{"formula": "HfTa2MoC4 (hafnium tantalum molybdenum carbide)", "sg": "I-4m2, tetragonal", "xc": "EV93", "electronic density of states near the Fermi level (within about 0.4 eV) [states/eV per atom]": 0.373}
{"formula": "MgRh2PtB (magnesium rhodium platinum boride)", "sg": "P4/mmm, tetragonal", "case": "neutral Rh on the Mg site (RhMg), supercell of 30 atoms", "xc": "DFT (r2SCAN)", "electronic density of states near the Fermi level (within about 0.4 eV) [states/eV per atom]": 0.703}
{"formula": "Ti3TaGe2Si6", "sg": "C222", "xc": "DFT (r2SCAN)", "electronic density of states near the Fermi level (within about 0.4 eV) [states/eV per atom]": 0.269}
{"formula": "RuSb (ruthenium antimonide)", "sg": "Pnma, orthorhombic", "case": "(0 1 0) surface, 3.8 Å thin film", "xc": "DFT (r2SCAN)", "electronic density of states near the Fermi level (within about 0.4 eV) [states/eV per atom]": 1.103}
{"formula": "intermetallic IrNi3Pd2", "sg": "Amm2, orthorhombic", "xc": "DFT-PBEsol", "electronic density of states near the Fermi level (within about 0.4 eV) [states/eV per atom]": 1.625, "spin polarisation near the Fermi level [%]": -40.20, "highest spin moment of any atom [μ_B]": 0.828, "mixing enthalpy with respect to Amm2 IrNi5 and Amm2 IrPd5 [meV per atom]": 63.29}
{"formula": "Hf3PdNiAuAl3", "sg": "P3", "xc": "hybrid DFT (HSE06)", "electronic density of states near the Fermi level (within about 0.4 eV) [states/eV per atom]": 0.426}
{"formula": "intermetallic Au2Ag3", "sg": "I4/mmm, tetragonal", "case": "substitutional Zn on the Ag site (ZnAg) (next to 4 Ag and 8 Au), 1 of 15 replaced", "xc": "vdW-DF-cx", "electronic density of states near the Fermi level (within about 0.4 eV) [states/eV per atom]": 0.246}
{"formula": "intermetallic Mg2HfIn", "sg": "P4/mmm, tetragonal", "case": "substitutional Ga on the In site (GaIn), 1 of 8 replaced", "xc": "DFT-PBEsol", "electronic density of states near the Fermi level (within about 0.4 eV) [states/eV per atom]": 0.446}
{"formula": "intermetallic Ba2AuIn3Al4", "sg": "P-4m2, tetragonal", "case": "neutral N at an interstitial site (N_i), supercell of 30 atoms", "xc": "DFT-PBEsol", "electronic density of states near the Fermi level (within about 0.4 eV) [states/eV per atom]": 0.355}
{"formula": "intermetallic Hf4Mn2FeCo5", "sg": "C2/m, monoclinic", "xc": "HISS", "electronic density of states near the Fermi level (within about 0.4 eV) [states/eV per atom]": 0.328, "spin polarisation near the Fermi level [%]": 15.76, "highest spin moment of any atom [μ_B]": 3.469}
{"formula": "La8SnBi4Te3 (lanthanum tin bismuth telluride)", "sg": "R-3m, rhombohedral", "case": "substitutional Sb on the Bi site (SbBi) (site 1 of 2), 1 of 8 replaced", "xc": "DFT (r2SCAN)", "electronic density of states near the Fermi level (within about 0.4 eV) [states/eV per atom]": 0.334}
{"formula": "LaNi2Al3", "sg": "P6/mmm", "case": "Y substituting for La, 1 in 9", "xc": "TM", "electronic density of states near the Fermi level (within about 0.4 eV) [states/eV per atom]": 0.643}
{"formula": "intermetallic MnRh2Ga", "sg": "P4/mmm, tetragonal", "case": "substitutional Al on the Ga site (AlGa), 1 of 8 replaced", "xc": "r2SCAN+rVV10", "electronic density of states near the Fermi level (within about 0.4 eV) [states/eV per atom]": 0.473, "spin polarisation near the Fermi level [%]": 44.58, "net spin magnetic moment per cell [μ_B]": 35.53, "highest spin moment of any atom [μ_B]": 3.925}
{"formula": "intermetallic Ca2Ag5Zn2", "sg": "P4/mmm, tetragonal", "case": "neutral interstitial Ca (Ca_i), supercell of 36 atoms", "xc": "hybrid DFT (HSE06)", "electronic density of states near the Fermi level (within about 0.4 eV) [states/eV per atom]": 0.334}
{"formula": "Ir3RhSi4", "sg": "Pm", "xc": "DFT-PBEsol", "electronic density of states near the Fermi level (within about 0.4 eV) [states/eV per atom]": 0.350}
{"formula": "IrPtB4", "sg": "Pmm2", "xc": "vdW-DF3-opt1", "electronic density of states near the Fermi level (within about 0.4 eV) [states/eV per atom]": 0.329}
{"formula": "Au2Ag7", "sg": "P-62m", "case": "Zn substituting for Ag (11-fold site), 1 in 21", "xc": "DFT-PBEsol", "electronic density of states near the Fermi level (within about 0.4 eV) [states/eV per atom]": 0.263}
{"formula": "ZnIn2", "sg": "Fm-3m", "case": "neutral O interstitial, 24-atom cell", "xc": "DFT (LDA)", "remark": "doubtful", "electronic density of states near the Fermi level (within about 0.4 eV) [states/eV per atom]": 0.342}
{"formula": "intermetallic Nb2Mn3Pt", "sg": "R-3m, rhombohedral", "case": "substitutional Ni on the Pt site (NiPt), 1 of 4 replaced", "xc": "DFT (r2SCAN)", "electronic density of states near the Fermi level (within about 0.4 eV) [states/eV per atom]": 0.937}
{"formula": "SnGe4", "sg": "Imma", "case": "Ga substituting for Sn, 1 in 6", "xc": "DFT (LDA)", "electronic density of states near the Fermi level (within about 0.4 eV) [states/eV per atom]": 0.130}
{"formula": "intermetallic ZrIrRhIn", "sg": "I-4m2, tetragonal", "case": "substitutional Cu on the Ir site (CuIr), 1 of 8 replaced", "xc": "vdW-DF3-opt1", "electronic density of states near the Fermi level (within about 0.4 eV) [states/eV per atom]": 0.411}
{"formula": "BaAgGaGe2 (barium silver gallium germanide)", "sg": "I-4m2, tetragonal", "case": "substitutional Pb on the Ga site (PbGa), 1 of 5 replaced", "xc": "DFT (r2SCAN)", "electronic density of states near the Fermi level (within about 0.4 eV) [states/eV per atom]": 0.293}
{"formula": "PdNiCu", "sg": "I4mm", "case": "neutral Cu-on-Ni antisite, 27-atom cell", "xc": "DFT-PBEsol", "electronic density of states near the Fermi level (within about 0.4 eV) [states/eV per atom]": 1.236, "spin polarisation near the Fermi level [%]": -36.39, "highest spin moment of any atom [μ_B]": 0.513}
{"formula": "rock-salt InAs", "sg": "Fm-3m", "case": "Al substituting for In, 1 in 16", "xc": "DFT-PBEsol", "remark": "doubtful", "electronic density of states near the Fermi level (within about 0.4 eV) [states/eV per atom]": 0.540}
{"formula": "intermetallic Ca2HfZr3Ir4", "sg": "C222, orthorhombic", "xc": "BEEF-vdW", "electronic density of states near the Fermi level (within about 0.4 eV) [states/eV per atom]": 0.656, "mixing enthalpy with respect to I4/mmm CaHf2Ir2 and I4/mmm CaZr2Ir2 [meV per atom]": 0.699}
{"formula": "Ba2Ag4SnGe3", "sg": "P-4m2", "case": "neutral Sn vacancy, 40-atom cell", "xc": "rVV10", "electronic density of states near the Fermi level (within about 0.4 eV) [states/eV per atom]": 0.523}
{"formula": "W3TaS4Se4", "sg": "Pm, monoclinic", "case": "substitutional Sb on the W site (SbW) (site 3 of 3), 1 of 6 replaced", "xc": "optB88-vdW", "electronic density of states near the Fermi level (within about 0.4 eV) [states/eV per atom]": 0.382}
{"formula": "Hf2TaTe6 (hafnium tantalum telluride)", "sg": "C2/m, monoclinic", "xc": "DFT (r2SCAN)", "electronic density of states near the Fermi level (within about 0.4 eV) [states/eV per atom]": 0.418}
{"formula": "Sr3FeSn2O9 (strontium iron tin oxide)", "sg": "P-3m1, trigonal", "xc": "HISS", "electronic density of states near the Fermi level (within about 0.4 eV) [states/eV per atom]": 0.073, "spin polarisation near the Fermi level [%]": 100, "highest spin moment of any atom [μ_B]": 3.820}
{"formula": "SnTi4SiN2", "sg": "P-6m2, hexagonal", "case": "substitutional C on the N site (CN), 1 of 8 replaced", "xc": "r2SCAN+SOC", "electronic density of states near the Fermi level (within about 0.4 eV) [states/eV per atom]": 0.532}
{"formula": "SnSi3C2Ge2", "sg": "P3m1, trigonal", "case": "substitutional Bi on the Si site (BiSi) (next to 3 C and 1 Ge), 1 of 12 replaced", "xc": "r2SCAN+SOC", "electronic density of states near the Fermi level (within about 0.4 eV) [states/eV per atom]": 0.103}
{"formula": "Ti3CuGa3", "sg": "C2/m", "case": "neutral Ga vacancy (next to 4 Ga and 7 Ti), 42-atom cell", "xc": "DFT-PBEsol", "electronic density of states near the Fermi level (within about 0.4 eV) [states/eV per atom]": 0.792}